CsNbSBr<sub>4</sub> (space group #5) / HSE06+D3 / magnetic moment per atom: 0.0 μB per atom
HfVO4 (space group C2/m) / hybrid DFT (HSE06) (remark: the magnetic order is undecided) / magnetic moment per atom: 0.0 μB per atom
Ba<sub>3</sub>CuAg (space group #11) / r2SCAN+rVV10 / magnetic moment per atom: 0.1 μB per atom
Ni<sub>7</sub>RuO<sub>16</sub> (space group #164) / r2SCAN+U+rVV10 (remark: the magnetic order is undecided) / magnetic moment per atom: 0.1 μB per atom
InSn<sub>2</sub>As (space group #122) / r2SCAN+rVV10 / magnetic moment per atom: 0.0 μB per atom
Y<sub>3</sub>Bi<sub>8</sub>InTa<sub>4</sub>O<sub>28</sub> (space group #10) / r2SCANh / magnetic moment per atom: 0.0 μB per atom
Ba<sub>8</sub>CdSn<sub>7</sub>O<sub>16</sub> (space group #8) / r2SCANh / magnetic moment per atom: 0.0 μB per atom
Ba<sub>2</sub>ZnTeO<sub>6</sub> (space group #166) / DFT (r2SCAN) / magnetic moment per atom: 0.0 μB per atom
LiBa<sub>3</sub>Mg (space group #26) / DFT-PBEsol / magnetic moment per atom: 0.0 μB per atom
AcIr<sub>2</sub>Ga<sub>2</sub> (space group #129) / DFT (r2SCAN) / magnetic moment per atom: 0.0 μB per atom
Ac<sub>5</sub>SnTe<sub>4</sub> (space group #87) / DFT (r2SCAN) / magnetic moment per atom: 0.0 μB per atom
Zr2S3 (space group C2/m) / DFT (r2SCAN) / magnetic moment per atom: 0.0 μB per atom
RbLiZn<sub>2</sub>O<sub>3</sub> (space group #136) / r2SCAN+rVV10 / magnetic moment per atom: 0.0 μB per atom
Ti2CN (space group P4/mmm) / DFT (r2SCAN) / magnetic moment per atom: 0.0 μB per atom
C14 Mo<sub>2</sub>Co<sub>3</sub>Si / DFT (r2SCAN) (remark: the magnetic order is undecided) / magnetic moment per atom: 0.1 μB per atom
Gd<sub>3</sub>RuO<sub>7</sub> (space group #36) / DFT (r2SCAN) (remark: the magnetic order is undecided) / magnetic moment per atom: 0.6 μB per atom